amorphous SiO2 with 4.1 OH per nm², reaction O-H* + O-P(NMe2)2* → (O)2P(NMe2)* + HNMe2 (later ligand exchange; following O-H* + P(NMe2)3 → O-P(NMe2)2* + HNMe2; the grafted P is bonded to one O of the surface), 1.45 nm² cell by r2SCAN+rVV10 (remark: one patch of a glass that a learned potential made; charges from the smooth valence density) → net Bader charge of the reacting O at the TS -1.47 e, net Bader charge of the reacting H at the TS 0.46 e, net Bader charge of the reacting P at the TS 1.97 e, net Bader charge of the reacting N at the TS -1.15 e